| Compound | System | Functional | Remark | log₁₀ of the reaction probability per gas-surface collision at 300 °C, without blocking by the layer |
|---|---|---|---|---|
| the reaction Ir(EtCp)(cod)* → Ir(cyclo[CCH2CH2CHCHCH2CH2CH])(EtCp)* + H* on Ir(111) precovered with 0.6 (EtCp) per nm² | 1.61 nm² cell, cod: 1,5-cyclooctadiene | harmonic transition-state theory on rev-vdW-DF2 | this method missed its lab check on clean surfaces' barriers; any barrier to entering the layer is left out; may be too fast, as any rise to the separated fragments isn't counted | 0.0 |